Computed values

transition-state theory on rev-vdW-DF2//r2SCAN+rVV10 predicts that Mo(CO)6 adsorbed on a full inhibitor layer of hexanethiol (bound by HexSH → C6H13S* + ½ H2; 5.6 per nm²), less one molecule per cell, on bare TiN(100) (1.78 nm² cell) (remark: not checked against measurements; with estimated vibrations) has a decadic logarithm of the molecular desorption rate constant in s⁻¹ at 150 °C of 12.6.